| Compound | Symmetry | Functional | Elastic Debye temperature [K] |
|---|---|---|---|
| AgZn2BO4 | I-42m | PBEsol | 411.5 |